DFT results

DFT (PBEsol) gives Al₅ScB₂N₈ [P3m1] a hole mass (harmonic mean over directions) of 1.036 m_e.